Calculated properties

With HSE06, we obtain for an O–F defect pair (O(C)–Fᵢ) in 4H-silicon carbide (4H polytype, charge 0, spin 1/2, on the quasi-cubic site of C, about Cs symmetry, nucleus: Si with 3 C at 1.84 to 1.85 Å and 1 F at 1.98 Å, with the most spin) a spin density integrated over the atom's Voronoi cell of 0.312 electrons, an atomic s spin population ρ_s (PAW sphere) of 0.011 electrons, a spin-up minus spin-down p occupation in the atom's PAW sphere of 0.132 electrons and a d-orbital spin population in the atom's PAW sphere of 0.011 electrons.
Calculations on Pt on Si's site in diamond cubic Si [Fd-3m] (charge +1, spin 1/2, about C3v symmetry, nucleus: Si with 4 Si at 2.35 to 2.36 Å, 5.88 Å from the atom with the most spin, mean of 3 alike) with PBEsol on HSE06 geometries yield a spin density integrated over the atom's Voronoi cell of 0.011 electrons.
With r2SCAN on HSE06 geometries, we obtain for a C–Si defect pair (C(O)–Si(Hf)) in monoclinic hafnium oxide [No. 14] (charge +1, spin 1/2, on the O site with 4 Hf at a mean 2.20 Å, about C1 symmetry, nucleus: Hf with 7 O at 2.01 to 2.37 Å, 3.37 Å from the atom with the most spin) (remark: this charge is never the stable one) a spin density integrated over the atom's Voronoi cell of 0.006 electrons.
Calculations on a B atom occupying a Si lattice site (B(Si)) in β-silicon nitride [No. 176] (charge 0, spin 1/2, about Cs symmetry, nucleus: Si with 4 N at 1.73 to 1.76 Å, 3.25 Å from the atom with the most spin, mean of 2 alike) with r2SCAN on HSE06 geometries yield a spin density integrated over the atom's Voronoi cell of 0.000 electrons.
With HSE06, we obtain for As on Si's site next to B on Si's site in α-quartz SiO2 [P3221] (charge +1, spin 1/2, about C1 symmetry, nucleus: Si with 4 O at 1.59 to 1.70 Å, 1.7 Å from the atom with the most spin) (remark: HSE06, which gave the structure, may spread the hole too far) a spin density integrated over the atom's Voronoi cell of -0.004 electrons, an atomic s spin population ρ_s (PAW sphere) of -0.002 electrons and a spin-up minus spin-down p occupation in the atom's PAW sphere of -0.005 electrons.